First-principles data

formula  symmetry  functional  result
orthorhombic RbCu2TaTe4  Ama2  r²SCAN+rVV10 shifted to the HSE06 gap  n∞ 2.77; ion-clamped dielectric constant 7.69; refractive index n (λ = 589 nm) 3.40; double refraction at long wavelengths 0.072; birefringence at a wavelength of 589 nm 0.110; direct-transition absorption onset at α = 1 × 10⁴ cm⁻¹ 2.01 eV
tetragonal RaPbBr4  P4/mmm  r²SCAN+rVV10  electron effective mass 0.39 m_0
orthorhombic (O2)Zn2F5  Cmmm  r2SCAN  average Zn Bader charge 1.57 e; average O Bader charge 0.22 e; average F Bader charge -0.72 e
orthorhombic HfMoAl  Pnma  r2SCAN  real part of the dielectric function at 633 nm 3.9; imaginary permittivity ε″ at 633 nm 24
triclinic Ca2TaVO6  P-1  r²SCAN+U  average Ca Bader charge 1.61 e; average Ta Bader charge 2.97 e; average V Bader charge 1.98 e; average O Bader charge -1.36 e
tetragonal VPdPtAu  P4mm  r2SCAN  DOS at the Fermi level (SOC included) 0.81 per eV per atom
hexagonal Ca2Ni12Si7  P-6  r2SCAN  Ca 3d partial density of states at the Fermi level per eV per Ca atom 0.51; Ni 3d partial density of states at the Fermi level per eV per Ni atom 0.57; Si 3p partial density of states at the Fermi level per eV per Si atom 0.39
monoclinic Cu2Cr3NbS8  C2  r2SCAN  D(EF) 0.018 per eV per atom
C17H12BrF5N2  P1  HSE06  theoretical Eg 4.5 eV
VCr3  Immm  r2SCAN  interband imaginary permittivity ε″ at 0.5 eV 18; interband imaginary permittivity ε″ at 0.75 eV 7.5; interband imaginary permittivity ε″ at 1 eV 8.8; interband imaginary permittivity ε″ at 1.25 eV 8.8; interband imaginary permittivity ε″ at 1.5 eV 13; interband imaginary permittivity ε″ at 2 eV 32
cubic Fr2NaCeI6  Fm-3m  r²SCAN+U  absolute value of the spin moment μS at the Ce site (SOC included) 1.02 μ_B; total spin moment M_spin with spin–orbit coupling (SOC) 0.99 μB per formula unit
tetragonal BaNiSe2  P4/nmm  HSE06  theoretical Eg 0.4 eV